Computed values

* NbVO5 (P21/m, #11): HSE06+D3 excess enthalpy over a mechanical mixture of P21/m V2O5 and P21/m Nb2O5 29.67 meV/atom